Task: estimate the r2SCAN+D4 result for As3SeS5I [P1].
Answer: calculated bandgap energy 1.66 eV

Q: What does r2SCAN give for MnK3O3Br [P6_3/m]?
A: The ΔEf is -1.94 eV/atom.

Task: estimate the r2SCAN+U result for TaCr2O6 [P4_2/mnm].
Answer: atomic volume 10.4 Å³ per atom

Task: estimate the r2SCAN+rVV10 result for VAg2RbS4 [Ama2].
Answer: minimum of the donor d character at the valence band edge and the acceptor d character at the conduction band edge 24 %